Task: estimate the rev-vdW-DF2 result for a bilayer of GaSe-type Ga2SSe (Se-Ga-Ga-S from the bottom) on PtSe2 midway between AbC AccA and AbC BaaB stacking (stacking written from the bottom layer up, anion sites capitalized, lattice mismatch fully accommodated by strain) (remark: not checked against measurements).
Answer: change in electrostatic potential from the bottom vacuum to the top vacuum -95.2 mV

Q: What does RPBE//r²SCAN+rVV10 give for the reaction O-H* + O-Zn(OH)* → (O)2Zn* + H2O (condensation; following O-H* + ZnMe2 → O-ZnMe* + CH4 and then O-ZnMe* + H2O → O-Zn(OH)* + CH4; the grafted Zn is bonded to one O and one OH of the surface) on hydroxylated wurtzite ZnO(0001) surface with a bridging OH density of 5.6 nm⁻² (1.08 nm² supercell) (remark: not checked against measurements; the polar slab has an unscreened field)?
A: The ΔE_rxn (separated products, best site found) is 1.31 eV.

Q: What does HSE06 give for the Zr–Si complex (Zr_Y–Si_Y) in cubic yttrium(III) oxide [Ia-3] (charge +1, spin 1/2, on the Y site with 6 O at a mean 2.28 Å and the Y site with 6 O at a mean 2.28 Å, about C1 symmetry, nucleus: O with 1 Zr at 2.19 Å and 3 Y at 2.25 to 2.34 Å, 2.19 Å from the atom with the most spin) (remark: this charge is never the stable one)?
A: The isotropic ¹⁷O HFCC is -8.01 MHz, the axial component of the ¹⁷O hyperfine tensor, (A∥ − A_iso)/2 is -2.52 MHz, the oxygen-17 quadrupole coupling constant (QCC) is -1.10 MHz, the electric field gradient asymmetry parameter is 0.59, the Voronoi atomic spin population ρ is 0.046 electrons and the net s-electron spin within the atom's projector augmented-wave sphere is 0.001 electrons.

Task: estimate the PBEsol on rescaled r²SCAN geometries result for Ar at a vacancy trap on the Ti sublattice of Ti2AlC [P63/mmc] (5 Ti and 7 Al neighbouring Ar, after migration of one Al from its own sublattice to that of Ti) (remark: not checked against measurements; the lone vacancy reconstructs, with one Al atom moved from its own site to a site of Ti).
Answer: interstitial Ar–vacancy binding energy without zero-point correction (positive = attractive) 3.78 eV and vacancy trap binding energy for the argon interstitial (attraction positive, r2SCAN ZPVE included) 3.80 eV